Computed values

| formula | symmetry | system | functional | remark | result |
|---|---|---|---|---|---|
| PtCu2In | I-4m2 | - | SevenNet-0 (machine-learned potential) | - | lowest optical phonon at the zone centre (negative if imaginary) 90.09 cm⁻¹ |
| Ga1 V5 | #65 | same cell size and shape as V<sub>5</sub>Si | r²SCAN | - | lowest optical phonon at the zone centre (negative if imaginary) 148.8 cm⁻¹ |
| Mo1 Si1 Y1 | #129 | - | HSE | - | lowest optical phonon at the zone centre (negative if imaginary) 134.8 cm⁻¹ |
| ordered In<sub>2</sub>As<sub>0.5</sub>P<sub>0.5</sub>Bi | #82 | biaxially strained by -0.75% in the (001) plane | PET-MAD-S 1.6 (machine-learned potential) | - | lowest optical phonon at the zone centre (negative if imaginary) 37.49 cm⁻¹ |
| Ag1 Cl6 Cs1 Fr1 Tl1 | #216 | - | PBEsol+SOC | - | lowest optical phonon at the zone centre (negative if imaginary) 39.04 cm⁻¹ |
| Al1 Au1 Ba1 Ge2 | #107 | - | GGA-PBEsol | - | lowest optical phonon at the zone centre (negative if imaginary) 78.48 cm⁻¹; resistivity from phonons at 300 K (in the basal plane) 12.21 μΩ cm; resistivity from phonons at 300 K (along c) 23.60 μΩ cm; electron-phonon coupling constant λ 0.370; electrons' mean free path at 300 K 11.02 nm |
| ordered Rb<sub>0.5</sub>Na<sub>0.5</sub>ZnP | #99 | - | r²SCAN | - | lowest optical phonon at the zone centre (negative if imaginary) 76.37 cm⁻¹ |
| Mg2C | Fm-3m | +3% biaxial strain in the (001) plane, other dimensions held | r²SCAN+D4 | - | lowest optical phonon at the zone centre (negative if imaginary) 344.2 cm⁻¹; mean electronic relative permittivity 8.195; long-wavelength refractive index (mean over directions) 2.863 |
| In3 N2 P1 | #156 | +1% strain applied along the [11-20] axis | SevenNet-0 (machine-learned potential) | - | lowest optical phonon at the zone centre (negative if imaginary) 18.38 cm⁻¹ |
| Cd5 Hg1 S4 Te2 | #146 | - | PET-MAD-S 1.6+D3(BJ) (machine-learned potential) | - | lowest optical phonon at the zone centre (negative if imaginary) 29.18 cm⁻¹ |
| As1 Bi1 Cd2 Sb2 Sn2 | #5 | - | LDA | - | lowest optical phonon at the zone centre (negative if imaginary) 29.54 cm⁻¹ |
| Ga1 Mg2 Si1 | #38 | - | GGA-PBEsol | - | lowest optical phonon at the zone centre (negative if imaginary) 123.5 cm⁻¹ |
| ordered NbNiSi<sub>0.25</sub>Ge<sub>0.75</sub> | #107 | +1.5% uniaxial deformation along [110], cell otherwise fixed | SevenNet-0 (machine-learned potential) | - | lowest optical phonon at the zone centre (negative if imaginary) 52.88 cm⁻¹ |
| YAu2Al | Fm-3m | - | HSE | - | lowest optical phonon at the zone centre (negative if imaginary) 62.19 cm⁻¹ |
| ordered GaAs<sub>0.2</sub>Sb<sub>0.8</sub> | #8 | - | GGA-PBEsol | - | lowest optical phonon at the zone centre (negative if imaginary) 49.09 cm⁻¹ |
| Au1 Ba2 Cu1 | #160 | -1.2% strain applied along the [1-100] axis | GGA-PBEsol | - | lowest optical phonon at the zone centre (negative if imaginary) 47.60 cm⁻¹ |
| Al1 S1 Sc1 Se3 Zn1 | #1 | - | GGA-PBEsol | - | lowest optical phonon at the zone centre (negative if imaginary) 62.99 cm⁻¹; mean electronic relative permittivity 6.348; long-wavelength refractive index (mean over directions) 2.519 |
| Ag1 Al2 Co4 Cu1 | #65 | biaxially strained by +1.5% in the (001) plane | r²SCAN | - | lowest optical phonon at the zone centre (negative if imaginary) 92.05 cm⁻¹ |
| Al2 C1 | #194 | - | LDA | - | lowest optical phonon at the zone centre (negative if imaginary) 78.22 cm⁻¹ |
| LuAgSe2 | P2/m | - | PET-OMat-S (machine-learned potential) | - | lowest optical phonon at the zone centre (negative if imaginary) 28.64 cm⁻¹ |
| Hf5 Pt3 | #115 | +3% uniaxial deformation along [001], cell otherwise fixed | PET-MAD-S 1.6 (machine-learned potential) | - | lowest optical phonon at the zone centre (negative if imaginary) 48.94 cm⁻¹ |
| V3Fe | Pm-3n | -2.25% biaxial strain in the (001) plane, other dimensions held | GGA-PBEsol | - | lowest optical phonon at the zone centre (negative if imaginary) 185.6 cm⁻¹ |
| Al1 V2 | #63 | +3% biaxial strain in (010), no Poisson relaxation | r²SCAN | - | lowest optical phonon at the zone centre (negative if imaginary) 141.7 cm⁻¹ |
| Cu1 Ni1 Te1 | #216 | biaxially strained by -3% in the (001) plane | HSE | doubtful: the k-mesh, or the interpolation on it, may be too coarse | lowest optical phonon at the zone centre (negative if imaginary) 112.2 cm⁻¹ |
| Ga2AlInAs3Sb | Cm | +2% biaxial strain in the (100) plane, other dimensions held | PET-OMat-S (machine-learned potential) | - | lowest optical phonon at the zone centre (negative if imaginary) 64.39 cm⁻¹ |
| ordered Cd<sub>0.5</sub>Zn<sub>0.5</sub>O | #115 | - | r²SCAN | - | lowest optical phonon at the zone centre (negative if imaginary) 96.94 cm⁻¹; mean lattice thermal conductivity at 300 K 17.29 W/(m K); lattice thermal conductivity across the c axis at 300 K 19.73 W/(m K); mean lattice thermal conductivity at 300 K with a single isotope of each element 18.27 W/(m K) |
| Cu2 K2 S4 Th1 | #12 | at a pressure of 4.5 GPa | r²SCAN | - | lowest optical phonon at the zone centre (negative if imaginary) 82.75 cm⁻¹ |
| Co2 K1 P2 | #139 | - | r²SCAN | - | lowest optical phonon at the zone centre (negative if imaginary) 115.8 cm⁻¹ |
| Al1 Ge1 K1 O4 | #82 | same cell size and shape as KAlSiO<sub>4</sub> | r²SCAN+D3(BJ)-ATM | - | lowest optical phonon at the zone centre (negative if imaginary) 105.0 cm⁻¹; mean electronic relative permittivity 2.468; long-wavelength refractive index (mean over directions) 1.571; birefringence (extraordinary less ordinary index) -0.009 |
| Hf2TiS6 | P-3m1 | - | rVV10 | - | lowest optical phonon at the zone centre (negative if imaginary) -50.05 cm⁻¹ |
| Al1 Pd5 | #12 | - | GGA-PBEsol | - | lowest optical phonon at the zone centre (negative if imaginary) 84.78 cm⁻¹ |
| Ba1 Rh1 Zn2 | #166 | - | MACE-MPA-0 (machine-learned potential) | - | lowest optical phonon at the zone centre (negative if imaginary) 42.66 cm⁻¹ |